{"compound": "CsNaHgS2", "space_group": "I-4m2", "method": "HSE06", "formation energy [eV atom⁻¹]": -0.88}
{"compound": "Bi3AsSe3Te3", "space_group": "R3m", "method": "optPBE-vdW", "formation energy [eV atom⁻¹]": -0.25}
{"compound": "MgAgZn", "space_group": "Imma", "method": "WC", "formation energy [eV atom⁻¹]": -0.22}
{"compound": "SrMg6InGa", "space_group": "P4mm", "method": "PET-OMat-S (machine-learned potential)", "formation energy [eV atom⁻¹]": -0.16}
{"compound": "Cd2Si2PSbAs2", "space_group": "C2", "method": "MS0", "formation energy [eV atom⁻¹]": -0.07}
{"compound": "Ag2InGaSe4", "space_group": "I-42m", "method": "PBEsol", "formation energy [eV atom⁻¹]": -0.37}
{"compound": "CaHgBr2", "space_group": "R-3m", "method": "LDA", "formation energy [eV atom⁻¹]": -1.64}
{"compound": "Cd2Zn2S3Se", "space_group": "Pmm2", "method": "PET-MAD-S 1.6 (machine-learned potential)", "formation energy [eV atom⁻¹]": -0.88}
{"compound": "La3AsS2", "space_group": "Immm", "method": "PBEsol", "formation energy [eV atom⁻¹]": -2.03}
{"compound": "Ge2SSe3", "space_group": "P-1", "method": "r2SCAN+rVV10", "formation energy [eV atom⁻¹]": -0.21}
{"compound": "Rb2CaMgF6", "space_group": "Fm-3m", "method": "SevenNet-l3i5+D3(BJ) (machine-learned potential)", "formation energy [eV atom⁻¹]": -3.49}
{"compound": "Rb2Hg2TeSe", "space_group": "C2/m", "method": "LDA", "remark": "doubtful: it includes the strain energy of another functional's geometry", "formation energy [eV atom⁻¹]": -0.52}
{"compound": "La4AsTe3", "space_group": "Cmmm", "method": "HSE06", "remark": "doubtful: it includes the strain energy of another functional's geometry", "formation energy [eV atom⁻¹]": -1.86}
{"compound": "NaNbTe2", "space_group": "P-6m2", "method": "SCAN", "formation energy [eV atom⁻¹]": -0.68}
{"compound": "MoAu2", "space_group": "Fd-3m", "method": "LDA", "formation energy [eV atom⁻¹]": 0.75}
{"compound": "La2Ir2Ag", "space_group": "Immm", "method": "HSE06", "remark": "doubtful: it includes the strain energy of another functional's geometry", "formation energy [eV atom⁻¹]": -0.59}
{"compound": "MgZn4Se5", "space_group": "I-4m2", "method": "r2SCAN", "formation energy [eV atom⁻¹]": -0.96}
{"compound": "InGa3Al2As6", "space_group": "Pmm2", "method": "PBEsol", "formation energy [eV atom⁻¹]": -0.32}
{"compound": "LaRh2Pd4", "space_group": "I4/mmm", "method": "HSE06", "formation energy [eV atom⁻¹]": -0.48}
{"compound": "CdHgZn2Te4", "space_group": "P3m1", "method": "PBEsol", "formation energy [eV atom⁻¹]": -0.31}
{"compound": "PtAg", "space_group": "P-6m2", "method": "HSE06", "remark": "doubtful: it includes the strain energy of another functional's geometry", "formation energy [eV atom⁻¹]": -0.09}
{"compound": "Ba2La2O5", "space_group": "C2/m", "method": "HSE06", "formation energy [eV atom⁻¹]": -3.09}
{"compound": "Pt3Si2", "space_group": "Cmcm", "method": "r2SCAN", "formation energy [eV atom⁻¹]": -0.67}
{"compound": "In2Al3As2Sb3", "space_group": "R3m", "method": "SevenNet-0 (machine-learned potential)", "formation energy [eV atom⁻¹]": -0.22}